Computed values

Within HSE06 hybrid DFT, Hf4C2AsTe (P-6m2) (remark: doubtful: it includes the strain energy of another functional's geometry) is found to have a formation enthalpy of -1.04 eV/atom.
Rh$_4$InSn$_6$ (#121) was studied in WC (remark: doubtful: it includes the strain energy of another functional's geometry), where its formation enthalpy equals -0.37 eV/atom.
YLuCu$_2$C$_2$ (#69) was studied in r2SCAN+SOC, where its formation enthalpy equals -0.32 eV/atom.
Zr$_2$TiNi (#99) was studied in DFT-LDA (remark: doubtful: it includes the strain energy of another functional's geometry), where its formation enthalpy equals -0.19 eV/atom.
Ag$_2$GaS$_3$ (#9) was studied in r2SCAN-L (remark: doubtful: it includes the strain energy of another functional's geometry), where its formation enthalpy equals -0.38 eV/atom.
Within r2SCAN+SOC, Y$_5$PdTe$_4$ (#87) is found to have a formation enthalpy of -1.42 eV/atom.
Y$_5$GeTe$_4$ (#87) was studied in r2SCAN meta-GGA, where its formation enthalpy equals -1.54 eV/atom.
Nb$_2$S$_3$ (#12) was studied in MACE-MPA-0 (machine-learned potential), where its formation enthalpy equals -1.05 eV/atom.
Within SCAN, BaCaZnNSb (P21/m) (remark: doubtful: it includes the strain energy of another functional's geometry) is found to have a formation enthalpy of -0.90 eV/atom.
LaYAgCu (#99) was studied in BEEF-vdW (remark: doubtful: it includes the strain energy of another functional's geometry), where its formation enthalpy equals -0.25 eV/atom.
BaFeCuGa$_5$ (#12) was studied in PET-OMat-S (machine-learned potential), where its formation enthalpy equals -0.23 eV/atom.
A free-standing 2D crystal of ordered AuBr$_{0.5}$I$_{0.5}$ (#101) (1 layer) was studied in HSE06+D3(BJ) (remark: doubtful: it includes the strain energy of another functional's geometry), where its formation enthalpy equals -0.08 eV/atom.